Calculated properties

formula; symmetry; system; functional; remark; result
Ir(111), with a quarter layer of O in fcc hollows (2×2); -; "surface Ir atom (bonded to 9 Ir, and to C of the adsorbate; 1.0 Å below the adsorbate-free surface's top heavy atom) beside intact adsorbed CF2, coverage 0.98 per nm²"; RPBE ΔSCF on r2SCAN+rVV10 geometries; "its lab check passed, but had no case like this; at best metastable, as a reacted form is lower"; "Ir 4f7/2 binding energy (referenced to the Fermi level, calibrated to one measured line) 60.91 eV; binding energy offset of the iridium 4f7/2 photoemission peak from the substrate's own peak 0.10 eV"
wurtzite ZnO; P63mc; nearest-neighbor V_Zn–Ga_Zn pair, charge 0, spin 1/2, about C1 symmetry, nucleus: Zn with 4 O at 1.97 to 1.98 Å, 3.55 Å from the atom with the most spin; PBEsol on HSE06 geometries; -; "eQV_zz/h (⁶⁷Zn) -0.56 MHz; Voronoi spin population of the atom 0.002 electrons"
a-SiO2 functionalized with OH at 4.1 groups/nm²; -; "surface O atom (bonded to H and Si, and to B of the adsorbate; donating an H bond to O; 0.1 Å below the adsorbate-free surface's top heavy atom) beside intact adsorbed BH3, surface concentration Γ = 0.69 nm⁻²"; PBEsol ΔSCF on r2SCAN+rVV10 geometries; "its lab check passed, but had no case like this; one small patch, and a learned potential made the glass; the surface is metastable, as it has a lower form; at best metastable, as a reacted form is lower"; "O 1s core-level binding energy (CLBE, from the surface's pre-adsorption vacuum level, aligned to one measured peak) 539.14 eV; binding energy offset of the oxygen 1s photoemission peak from the substrate's own peak 0.98 eV"
bond cleavage in Mo(NH)(CO)* yielding MoN(CO)* and H* on the Mo/N-terminated (001) facet of β-phase Mo2N; -; -; harmonic transition-state theory on r2SCAN+rVV10//rev-vdW-DF2; the same calculation in rev-vdW-DF2 missed its lab check on barriers; "log10 k_f(200 °C) in s⁻¹ 0.6; log10 k_f(300 °C) in s⁻¹ 2.8; log10 k_f(400 °C) in s⁻¹ 4.4; log10 k_b (s⁻¹ per site, unit coverages) at 300 °C 4.3"
ClF3 adsorbed on fluorinated rutile TiO2(110) with 5.2 terminal and 5.2 bridging F per nm²; -; not dissociated, surface concentration 0.87E14 cm-2; HSE06-D3//r2SCAN+rVV10; "not checked against measurements; depends on the slab's thickness; the surface is metastable, as it has a lower form"; ΔE_ads (negative means binding) -0.28 eV
bare Si(111), with adatoms and rest atoms (2×2); -; "surface Si atom (bonded to 3 Si, and to Hf of the adsorbate; 0.3 Å above the adsorbate-free surface's top heavy atom) beside reacted HfCl4 (split into Cl3Hf (on Si) and Cl (on Si)), surface concentration Γ = 0.65 nm⁻²"; PBEsol ΔSCF on r2SCAN+rVV10 geometries; "its lab check passed, but had no case like this; the real surface's full reconstruction is left out; other products may be lower"; "Si 2p3/2 core-level binding energy (CLBE, from the surface's pre-adsorption vacuum level, aligned to one measured peak) 104.56 eV; binding energy offset of the silicon 2p3/2 photoemission peak from the substrate's own peak 0.34 eV"
reaction Mo(C2H5)Cp2Cl* → MoCp2Cl* + C2H5* on Mo(110); -; -; rev-vdW-DF2; a lower path, on which other bonds change too, may exist; "Mo–C distance in the transition state, breaking bond 3.48 angstrom; magnitude of the imaginary frequency at the transition state in the rigid-slab approximation 242 1/cm; q_Bader(ads) at the TS -2.86 e; ZPVE correction to the forward barrier height -0.08 eV"
the reaction CH3N(CH2)CH3* → CH3N(CH)CH3* + H* on Ru(0001); -; -; harmonic transition-state theory on RPBE//rev-vdW-DF2; -; "log10 k_f(200 °C) in s⁻¹ 10.3; log10 k_f(300 °C) in s⁻¹ 10.8; log10 k_f(400 °C) in s⁻¹ 11.1; log10 k_b (s⁻¹ per site, unit coverages) at 300 °C 7.8"
single K atom on freestanding monolayer 1H-WSe2 with an O_Se substitutional defect in the upper face; -; deposited from above, final relaxed position; r2SCAN+rVV10; -; "Bader partial charge of potassium 0.90 e; shortest potassium–oxygen distance 2.48 angstrom"
amorphous Si3N4 with 4.3 NH2 and 4.3 NH per nm², carrying the product of N-H* + Mo(NtBu)2(NMe2)2 → N-Mo(NtBu)2(NMe2)* + HNMe2; -; reaction Mo(NtBu)2(NMe2)* + H2 → MoH(NtBu)2* + HNMe2, 2.33 nm² supercell, gas pressure 10 Pa; transition-state theory on ωB97M-V//r2SCAN+rVV10; "not checked against measurements; its edge-sharing tetrahedra may be unusually reactive; one patch of a glass that a learned potential made; the reference surface relaxed to a lower form; the slab has a lower form"; "log10(k_−1/s⁻¹) for the reverse step at 250 °C 1.6; log10 of the fraction of impinging molecules that react at 250 °C -16.8"
dissociation of adsorbed CH3C(C)CH2 into CH3C(C)CH* and H* on Si-terminated TaSi2(10-12); -; -; harmonic transition-state theory on rev-vdW-DF2; this method missed its lab check on barriers; log10 k_b (s⁻¹ per site, unit coverages) at 300 °C 3.7
amorphous Al2O3 with 7.2 OH per 100 Å² of surface; -; "reaction O-H* + Mo(NMe2)4 → O-Mo(NMe2)3* + HNMe2 (Mo(NMe2)4 = tetrakis(dimethylamido)molybdenum) at a full inhibitor layer of aniline (bound by aniline + OH* → C6H6N* + H2O; 4.5 per nm²), less one molecule per cell,, supercell area of 1.11 nm²"; r2SCAN+rVV10; "not checked against measurements; from a constrained structure, not a true saddle; one patch of a glass that a learned potential made; the slab has a lower form"; "apparent activation energy relative to the separated reactants 4.21 eV; activation energy from the adsorbed state 4.90 eV; change in transition-state energy on inhibition, inhibited minus uninhibited, most favourable site on each surface 5.35 eV"
CH2C(O)CHC(C)O adsorbed on Rh(211); -; -; rev-vdW-DF2; -; "smallest bond length between C of the adsorbate and Rh of the surface 1.98 angstrom; smallest bond length between O of the adsorbate and Rh of the surface 2.05 angstrom; maximum C-C bond length within the adsorbate 1.48 angstrom; longest intra-adsorbate C-O bond length 1.32 angstrom"
InGaZnO4 in a low-density amorphous state at 5.24 g/cm³; -; O atom (bonded to 1 In and 2 Zn at 1.86 to 2.11 Å), pristine structure from quench run 3; r2SCAN meta-GGA; "such values missed their lab check; a learned potential made the glass"; "¹⁷O quadrupolar coupling constant C_Q 3.57 MHz; asymmetry parameter of the nuclear quadrupole interaction 0.67"
asymmetric 54.0° grain boundary (-2 -11 8)/(-4 -1 2) (Σ63) in CsCl-type RuAl; -; -; LAK + Landauer transport; "the same calculation in r2SCAN missed its lab check on pure metals' clean boundaries; a lower structure may exist; a form of nearly equal energy has another resistance"; "specific resistance 1.73 fΩ m²; mean probability of electron backscattering into the (-2 -11 8) grain for incidence from that grain 70.2 %; mean probability of electron backscattering into the (-4 -1 2) grain for incidence from that grain 69.8 %; G/A (Landauer) 0.4051 ×10¹⁵ S/m²"
monoclinic HfO2; P21/c; nearest-neighbor H_i–Mg_Hf pair, charge -1, C1 symmetry, local vibrational mode: the 3rd highest of 3, a bend or wag of H across its bond to O; HSE06 at r2SCAN's lattice; "its lab check passed, but had no case like this; may lie within the host's longitudinal optical band"; vibrational frequency in the harmonic approximation 840 1/cm
T-phase (P42/nmc) ZrO2 (110) film with 5 layers of metal ions and vacuum on both sides; -; indexed with a = 3.6 Å, b = 3.6 Å, c = 5.2 Å, no adsorbates, symmetry imposed; one-shot HSE06 on r2SCAN+rVV10 orbitals and geometries; "not checked against measurements; keeps its phase only while its symmetry is held; the k-mesh can miss a band edge"; "average ionization potential of the two surfaces 8.16 eV; depth of the conduction band minimum below the vacuum level, averaged over both faces 3.39 eV; calculated energy gap (counting any surface states) 4.8 eV"
(001)-oriented monoclinic HfO2 on amorphous SiO2; -; "Si atom (bonded to 3 O at 1.68 to 1.70 Å and 1 Hf at 2.75 Å; 1.8 Å from the defect's centre; 0.7 Å into the amorphous SiO2 from the interface) at an O vacancy (charge -1; spin moment 1 μB; 0.5 Å into the monoclinic HfO2 from the interface) in a stack"; PBEsol ΔSCF on HSE06 geometries; "atoms' shifts narrowly missed their lab check; one small model of the interface; the frozen core made Si's shifts 12% too large in test molecules"; "initial-state Si 2p binding energy shift relative to the same atom in the defect-free structure -1.71 eV; final-state contribution to the Si 2p core-level shift relative to the same atom without the defect -0.57 eV"
gas-phase reaction Ru(chd)(CO)3 → Ru(CO)3 + chd; -; chd: 1,3-cyclohexadiene; PBE0-D3(BJ); -; "minimum Ru-C distance to the leaving ligand in the reactant 2.178 angstrom; longest Ru–C distance to the leaving group in the reactant 2.203 angstrom; summed Wiberg-Mayer bond order to the departing ligand 1.49; QTAIM charge of the leaving ligand in the reactant -0.25 e; electronic dissociation energy to unrelaxed fragments 530 kJ/mol"
a-InGaZnO (In:Ga:Zn = 5:1:6); -; "O atom (bonded to 3 In and 1 Zn; 2.58 Å from the defect) at an O vacancy holding one H (charge -1; as H on metal; the missing O was bonded to 3 In; nearest metals In at 1.9 Å, In at 2.2 Å, In at 2.4 Å, In at 2.5 Å and Ga at 3.6 Å)"; r2SCAN meta-GGA; "not checked against measurements; a learned potential made the glass; it may ionize in a larger cell; metals trap two of the electrons, and in HSE06 such forms are almost never as stable as charge +1; includes a lasting rearrangement of the glass; without the cell's charged background, about 0.2 eV higher per unit of positive charge; with the core hole its sign may differ"; "initial-state oxygen 1s core-electron binding energy minus its mean value in the film without defects 0.43 eV; initial-state O 1s core-level binding energy shift relative to the same atom in the defect-free structure 0.06 eV"
clean p(2×2) Ge(100) with tilted (buckled) surface dimers and adsorbed SiF4; -; not dissociated, surface concentration 0.78E14 cm-2; r2SCAN+rVV10; -; "distortion energy of the surface on adsorption 0.00 eV; energy cost of distorting the adsorbate from its free geometry to its adsorbed geometry 0.00 eV; interaction energy between the deformed adsorbate and the deformed surface -0.31 eV; non-local van der Waals contribution to the adsorption energy -0.17 eV; ΔE_ZPE on adsorption 0.01 eV; highest harmonic vibrational frequency of the adsorbate 1021 1/cm"
a single Ru adatom on two layers of pseudomorphic Ni on Cu(100); -; -; transition-state theory on RPBE with PBEsol's prefactor; "not checked against measurements; the added element's arrangement is assumed; the prefactor is assumed, and may be tenfold off"; "exchange frequency per pathway with a surface atom at 25 °C 51 s⁻¹; exchange frequency per pathway with a surface atom at 100 °C 7400 s⁻¹; exchange frequency per pathway with a surface atom at 250 °C 2.2e+06 s⁻¹; exchange frequency per pathway with a surface atom at 400 °C 5.1e+07 s⁻¹"
Al substituting for N in a stack of amorphous Al2O3 sandwiched between TiN(001) electrodes, with 5.2 nm⁻² of excess O; -; at interface 1, 2.1 Å from the electrode's outer plane, bonded to 5 Ti, 8.6×10¹³ per cm²; HSE06 hybrid DFT; "one site in one model; the defect moves or rebonds away from this site; includes another atom's leaving its site"; Bader charge on Al 2.58 e
single-layer SnSe with the SnS-type structure; -; +4% in-plane biaxial strain, relaxed starting from a polar phase; r2SCAN+rVV10; not checked against measurements; "2D normal stress along the armchair axis (tension positive, compression negative) 1.13 N/m; zigzag-direction 2D stress (positive in tension) 1.94 N/m"